Calculations on NaSnSi3P4 (space group C2/m) with r²SCAN+rVV10 yield an enthalpy of formation of -0.26 eV per atom.